Calculated properties

Within SevenNet-l3i5 (machine-learned potential), STa6 (P-1) is found to have a bulk modulus of 197 GPa.